First-principles data

Zr2ZnN (Cmcm) by GGA-PBEsol => shear modulus G 87 GPa, Young's modulus 218 GPa
monoclinic Ir3Ge4 (C2/m, #12) by r²SCAN => crystal elongation from the Wulff construction 1.17, equilibrium crystal shape (ECS) flatness 1.01, area fraction of the dominant facet family in the Wulff shape 29.2 %, Wulff-shape surface energy Σγ_hkl A_hkl/ΣA_hkl 1.35 J/m², ΔE_f (5 nm particle) -0.100 eV per atom, Wulff shape sphericity Ψ 0.94
cubic SrMg3Cd12Te16 (I-43m, #217) by HSEsol => E_form -0.68 eV per atom
monoclinic TlAgTiTe3 (P21/m, #11) by r2SCAN+rVV10 => shear modulus G 17 GPa, Young's modulus 45 GPa
orthorhombic TiAs2 (Pnnm, #58), (100) surface by r²SCAN => surface energy γ 0.92 J/m²
cubic VPd6Au (Fm-3m, #225), (111) surface, sites: 2 by RPA, on RPBE's structures => hydrogen adsorption energy in the random phase approximation -0.61 eV, CO adsorption energy (RPA) -1.32 eV, adsorption energy difference (H minus CO) in the random phase approximation 0.71 eV
In3AlP4 (I-42m) by r2SCAN+rVV10 => mass density 4.27 g/cm^3, formation energy with respect to competing phases 2 meV per atom, E_coh 3.68 eV per atom
InNbO3 (Fd-3m) by HSE06 => E_form -2.13 eV per atom
cubic TiSn15Te16 (Im-3m, #229) by r2SCAN+rVV10 => mass density 6.41 g/cm^3, formation energy with respect to competing phases 32 meV per atom, E_coh 3.32 eV per atom, DOS(E_F) 0.01 per eV per atom
cubic RuO2 (Pa-3, #205), (100) surface by r²SCAN => surface energy γ 1.75 J/m²
orthorhombic Ba4Rh (Cmmm, #65) by r2SCAN+rVV10 => calculated band gap 0.00 eV
tetragonal ordered Hg0.5Cd0.5S (I-42d, #122) by r2SCAN+rVV10 => volume 25.3 Å³ per atom